DFT results

According to optB88-vdW//rev-vdW-DF2, Al(CH3)2Cl(ads) → Al(CH3)Cl(ads) + CH3(ads) on Rh(100) (remark: the same calculation in rev-vdW-DF2 missed its lab check; it probably has a faster way to split; the saddle is mainly another motion than the bond's breaking; the top lies below the separated reactants or products) has an E_a from the adsorbed reactant of -0.01 eV and an E_TS relative to the gas-phase reactant of -2.16 eV.